First-principles data

compound, case, theory, remark, result
bilayer of MoSSe (S-Mo-Se from the bottom) on WSe2 sliding from AbA BaB to AbA CbC stacking, "sites lettered from the bottom, anions in capitals, strained to a common lattice", DFT (LDA), not checked against measurements; the LDA lacks long-range dispersion, interlayer binding energy (in AbA BaB stacking) 13.61 meV/Å²
4-layer stack of H-MoTe2 in AbA BcB AbA BaB stacking, "sites lettered from the bottom, anions in capitals", r2SCAN+rVV10, not checked against measurements, interlayer binding energy (per interface) 21.96 meV/Å²; electrostatic potential step (vacuum above minus below) 0.2 mV; out-of-plane 2D polarization (positive upward) 0.002 pC/m
6-layer stack of InSe in AbbA BccB CaaC AbbA BccB CaaC stacking, "sites lettered from the bottom, anions in capitals", DFT (LDA), not checked against measurements; the LDA lacks long-range dispersion, interlayer binding energy (per interface) 10.18 meV/Å²
1L-BN on polar 1L-Ga2Se3 (α-In2Se3 type), "√7×√7 on √3×√3 cells, rotated by 11°, the polar layer strained to fit, the polar layer's dipole towards BN, which lies on its fourfold side", optB86b-vdW, not checked against measurements, interlayer binding energy 18.01 meV/Å²; interlayer spacing between the facing atomic planes 3.460 Å; electrostatic potential step (vacuum above minus below) 1.249 V
antiparallel SnSe2 homobilayer switching from AbC AcB to AbC BaC stacking by interlayer sliding, "at -4% biaxial strain, sites lettered from the bottom, anions in capitals", DFT (LDA), not checked against measurements; the LDA lacks long-range dispersion, interlayer binding energy 12.54 meV/Å²
parallel-oriented WS2 bilayer during a lateral shift of its top layer from AbA BcB to AbA CaC stacking, "at -1% biaxial strain, sites lettered from the bottom, anions in capitals", rev-vdW-DF2, not checked against measurements; sensitive to the choice of valence shells, interlayer binding energy 22.43 meV/Å²; sliding barrier 14.72 meV per unit cell; sliding barrier per area 1.725 meV/Å²; peak interlayer shear stress 483 MPa
1L-PtS2 on polar 1L-Ga2S3 (α-In2Se3 type), "1×1 on 1×1 cells, the polar layer strained to fit, the polar layer's dipole away from PtS2, which lies on its sixfold side", r2SCAN+rVV10, not checked against measurements, interlayer binding energy 17.98 meV/Å²; interlayer spacing between the facing atomic planes 3.030 Å; electrostatic potential step (vacuum above minus below) -1.777 V; electron transfer from the polar layer to PtS2 4.05 ×10¹² cm⁻²
bilayer of WSSe (Se-W-S from the bottom) on MoSSe (S-Mo-Se from the bottom) sliding from AbA BcB to AbA CaC stacking, "sites lettered from the bottom, anions in capitals, strained to a common lattice", rev-vdW-DF2, not checked against measurements; sensitive to the choice of valence shells, interlayer binding energy (in AbA CaC stacking) 22.24 meV/Å²; sliding barrier (out of AbA CaC stacking) 15.20 meV per unit cell; sliding barrier per area (out of AbA CaC stacking) 1.682 meV/Å²; sliding barrier (out of AbA BcB stacking) 14.33 meV per unit cell; peak interlayer shear stress (out of AbA CaC stacking) 453 MPa
antiparallel bilayer of ZrSe2 on GaSe sliding from AbbA BaC to AbbA CbA stacking, "sites lettered from the bottom, anions in capitals, strained to a common lattice", DFT (LDA), not checked against measurements; the LDA lacks long-range dispersion, interlayer binding energy (in AbbA CbA stacking) 12.63 meV/Å²
1L-WS2 on polar 1L-Ga2S3 (α-In2Se3 type), "2×2 on √3×√3 cells, rotated by 30°, the polar layer strained to fit, the polar layer's dipole away from WS2, which lies on its sixfold side", rev-vdW-DF2, not checked against measurements, interlayer binding energy 16.03 meV/Å²; interlayer spacing between the facing atomic planes 3.320 Å; electrostatic potential step (vacuum above minus below) -1.339 V
heterobilayer with SnSe2 on top of polar CuInP2Se6, "√3×√3 on 1×1 cells, rotated by 30°, the polar layer strained to fit, the polar layer's dipole away from SnSe2, which lies on its side without the Cu", rev-vdW-DF2, not checked against measurements, interlayer binding energy 17.66 meV/Å²; interlayer spacing between the facing atomic planes 3.010 Å; electrostatic potential step (vacuum above minus below) -0.440 V
"monolayer SnS2 on monolayer ZrS2 (parallel, AbC AbC → AbC BcA sliding)", "sites lettered from the bottom, anions in capitals, strained to a common lattice", rev-vdW-DF2, not checked against measurements; sensitive to the choice of valence shells, interlayer binding energy (in AbC AbC stacking) 18.31 meV/Å²; sliding barrier (out of AbC AbC stacking) 25.45 meV per unit cell; sliding barrier per area (out of AbC AbC stacking) 2.185 meV/Å²; sliding barrier (out of AbC BcA stacking) 6.29 meV per unit cell; peak interlayer shear stress (out of AbC AbC stacking) 435 MPa
antiparallel PtS2 homobilayer switching from AbC AcB to AbC BaC stacking by interlayer sliding, "at +2% biaxial strain, sites lettered from the bottom, anions in capitals", optB86b-vdW, not checked against measurements; sensitive to the choice of valence shells, interlayer binding energy 23.92 meV/Å²; sliding barrier 27.06 meV per unit cell; sliding barrier per area 2.392 meV/Å²; peak interlayer shear stress 581 MPa
an antiparallel bilayer of MoSe2 sliding from AbA BaB to AbA CbC stacking, "sites lettered from the bottom, anions in capitals", rev-vdW-DF2, not checked against measurements; sensitive to the choice of valence shells, interlayer binding energy (in AbA BaB stacking) 22.88 meV/Å²; sliding barrier (out of AbA BaB stacking) 28.05 meV per unit cell; sliding barrier per area (out of AbA BaB stacking) 2.986 meV/Å²; sliding barrier (out of AbA CbC stacking) 4.69 meV per unit cell; peak interlayer shear stress (out of AbA BaB stacking) 625 MPa
a 3-layer stack of BN in Ab Ba Ab stacking, "sites lettered from the bottom, anions in capitals", DFT (LDA), not checked against measurements; the LDA lacks long-range dispersion, interlayer binding energy (per interface) 10.05 meV/Å²
an antiparallel bilayer of boron phosphide on WS2 sliding from AbA Ba to AbA Cb stacking, "sites lettered from the bottom, anions in capitals, strained to a common lattice", optB86b-vdW, not checked against measurements; sensitive to the choice of valence shells, interlayer binding energy (in AbA Cb stacking) 24.94 meV/Å²; sliding barrier (out of AbA Cb stacking) 27.91 meV per unit cell; sliding barrier per area (out of AbA Cb stacking) 3.166 meV/Å²; sliding barrier (out of AbA Ba stacking) 0.29 meV per unit cell; peak interlayer shear stress (out of AbA Cb stacking) 585 MPa
monolayer SnS2 on a polar monolayer of CuInP2Se6, "√3×√3 on 1×1 cells, rotated by 30°, the polar layer strained to fit, the polar layer's dipole away from SnS2, which lies on its side without the Cu", rev-vdW-DF2, not checked against measurements, interlayer binding energy 18.06 meV/Å²; interlayer spacing between the facing atomic planes 3.030 Å; electrostatic potential step (vacuum above minus below) -0.526 V
"monolayer SnS2 on monolayer HfS2 (parallel, AbC AbC → AbC BcA sliding)", "sites lettered from the bottom, anions in capitals, strained to a common lattice", DFT (LDA), not checked against measurements; the LDA lacks long-range dispersion, interlayer binding energy (in AbC AbC stacking) 11.53 meV/Å²
AbA-BcB-CbC-AcA-stacked 4-layer WSe2, "sites lettered from the bottom, anions in capitals", r2SCAN+rVV10, not checked against measurements, interlayer binding energy (per interface) 22.04 meV/Å²; electrostatic potential step (vacuum above minus below) 0.0 mV; out-of-plane 2D polarization (positive upward) 0.000 pC/m
antiparallel HfS2 homobilayer switching from AbC AcB to AbC BaC stacking by interlayer sliding, "at -4% biaxial strain, sites lettered from the bottom, anions in capitals", optB86b-vdW, not checked against measurements; sensitive to the choice of valence shells, interlayer binding energy 22.66 meV/Å²; sliding barrier 10.78 meV per unit cell; sliding barrier per area 1.035 meV/Å²; peak interlayer shear stress 259 MPa
antiparallel bilayer of HfSe2 on GaSe sliding from AbbA BaC to AbbA CbA stacking, "sites lettered from the bottom, anions in capitals, strained to a common lattice", rev-vdW-DF2, not checked against measurements; sensitive to the choice of valence shells, interlayer binding energy (in AbbA CbA stacking) 17.91 meV/Å²; sliding barrier (out of AbbA CbA stacking) 24.92 meV per unit cell; sliding barrier per area (out of AbbA CbA stacking) 2.037 meV/Å²; sliding barrier (out of AbbA BaC stacking) 6.77 meV per unit cell; peak interlayer shear stress (out of AbbA CbA stacking) 413 MPa
bilayer of H-WSTe (Te-W-S from the bottom) on MoSe2 sliding from AbA BaB to AbA CbC stacking, "sites lettered from the bottom, anions in capitals, strained to a common lattice", DFT (LDA), not checked against measurements; the LDA lacks long-range dispersion, interlayer binding energy (in AbA BaB stacking) 15.37 meV/Å²
1L-SnS2 on polar 1L-Ga2Se3 (α-In2Se3 type), "1×1 on 1×1 cells, the polar layer strained to fit, the polar layer's dipole towards SnS2, which lies on its fourfold side", optB86b-vdW, "not checked against measurements; rough, as the gap is nearly or fully closed", interlayer binding energy 21.23 meV/Å²; interlayer spacing between the facing atomic planes 3.070 Å
parallel bilayer GaSe sliding from the AbbA BccB to the AbbA CaaC configuration, "sites lettered from the bottom, anions in capitals", DFT (LDA), not checked against measurements; the LDA lacks long-range dispersion, interlayer binding energy 8.91 meV/Å²